DFT results

formula & space group & case & method & remark & result \\
\hline
HfCd$_2$O$_4$ & #12 & - & HSE06 & - & volume 14.1 Å³/atom \\
In2Ga2STe3 & Pm & - & rVV10 & - & bulk modulus 24 GPa \\
GaAl$_3$C$_2$O$_2$ & #42 & - & HSE06 & - & volume 11.4 Å³/atom \\
Mg$_2$Rb$_2$PAs & #99 & - & PET-OMAD-S (machine-learned potential) & - & bulk modulus 26 GPa \\
InCuGeS$_4$ & #82 & +1% isotropic strain within the (100) plane & HSE06 & - & calculated band gap 2.33 eV \\
CdCaPH & #166 & - & HSE06 & - & volume 19.0 Å³/atom \\
Heusler SnCo$_2$Mn & - & -1.5% isotropic strain within the (001) plane & PET-OMat-S (machine-learned potential) & without LO-TO splitting & highest zone-center phonon 248 cm-1 \\
Co$_3$IrSi$_4$ & #146 & - & PET-OMAD-S (machine-learned potential) & - & bulk modulus 233 GPa \\